* monoclinic HfO2 (P21/c), vacancy on the hafnium sublattice (VHf), charge -3, spin 1/2, about C1 symmetry, nucleus: Hf with 7 O at 2.06 to 2.22 Å, 3.17 Å from the atom with the most spin: r²SCAN on HSE06 geometries (remark: this charge is never the stable one; the isotropic part lacks core polarization) A_iso(¹⁷⁷Hf) -3.97 MHz, ¹⁷⁷Hf anisotropic hyperfine parameter b (A∥ = a + 2b) -0.17 MHz